| formula | symmetry | functional | result |
|---|---|---|---|
| InLaTeO6 | No. 149 | r2SCAN+SOC | valence spin splitting 25 meV; conduction spin splitting 0.00 meV |
| AuCrS2 (gold chromium sulfide) | No. 160 | r²SCAN | electron density of states mass 2.9 m_e; effective density of conduction states at 300 K 1.2e+20 per cm³; distance to the next conduction band of its spin 0.46 eV; hole mass 1.1 m_e; hole density of states mass 1.9 m_e; effective density of valence states at 300 K 6.5e+19 per cm³ |
| Ca-Ag-Zn compound Ca5Ag4Zn | No. 123 | r²SCAN | colour CIELAB (L*) 83; colour CIELAB (a*) 2; colour CIELAB (b*) 12; colour CIELAB (C*) 13 |
| AuYCaTe2Se | No. 63 | r2SCAN+rVV10 | bulk over shear modulus 2.41; longitudinal sound speed 3.44 km/s; transverse sound speed 1.78 km/s; mean sound speed 1.99 km/s; Debye temperature 198 K; minimum lattice thermal conductivity 0.43 W/(m K) |